First-principles data

formula; symmetry; case; theory; remark; E_f [eV/atom]
MgSnGe2O6; R3, no. 146; two-dimensional (2D) nanosheet, 1-layer; DFT (PBEsol); doubtful: it includes the strain energy of another functional's geometry; -1.79
Ti2Ni12AlGa; I4/mmm; -; AM05; doubtful: it includes the strain energy of another functional's geometry; -0.47
LaBiFe2O6; R32, no. 155; -; DFT (PBEsol); doubtful; -1.88
Co4Ga3Ge; P4/mmm, no. 123; -; PET-OMat-S (machine-learned potential); -; -0.21
AgAuCu2F12; C2; -; r2SCAN meta-GGA; -; -1.38
Ti2WP2; P4/mbm, no. 127; -; DFT (PBEsol); -; -0.98
TiGa2F8; C2/m, no. 12; -; r²SCAN+SOC; doubtful: it includes the strain energy of another functional's geometry; -3.03
Ti3Ge; Cmcm; -; HSE06 hybrid DFT; doubtful: it includes the strain energy of another functional's geometry; -0.47
Co8FeRu5Ni2; I-42m, no. 121; -; DFT (PBEsol); -; 0.12
Au8In2Ge; Immm, no. 71; -; TM; doubtful: it includes the strain energy of another functional's geometry; -0.03
Ti4FePd3; P4/mmm; -; PET-OMat-S (machine-learned potential); -; -0.50
Tl2HfBr2I4; C2/m, no. 12; -; DFT-LDA; doubtful: it includes the strain energy of another functional's geometry; -1.16
La2YIn3Se4S2; P-1, no. 2; -; r2SCAN meta-GGA; -; -1.58
WMoS2Se2; C2/m, no. 12; two-dimensional (2D) nanosheet, 1-layer; r²SCAN+D3(BJ); -; -0.76
Sr2MnPt3Si4; P-4m2; -; TM; -; -0.77
Pd5Ag4Zn; P4/mmm, no. 123; -; PET-OMAD-S (machine-learned potential); -; -0.14